Computed values

Crystal & Space group & Theory & Result & observed \\
\hline
mixed-valence perovskite CsAuBr3 & - & HSEsol & cell length a 7.726 angstrom; unit-cell parameter c 11.402 angstrom & a = 7.759, c = 11.308 Å (tetragonal distorted perovskite, powder X-ray diffraction) \\
normal spinel magnesium aluminum oxide & - & PBE0 & formation energy from the elements -3.1 eV atom⁻¹ & formation enthalpy = -2299.9 kJ/mol, or -3.4053 eV/atom (spinel) \\
KAl3(SO4)2(OH)6 & R-3m, rhombohedral & r2SCAN & bulk modulus B 65 GPa & - \\
perovskite YTiO3 & - & r2SCAN+D4 & formation energy from the elements -3.6 eV atom⁻¹ & - \\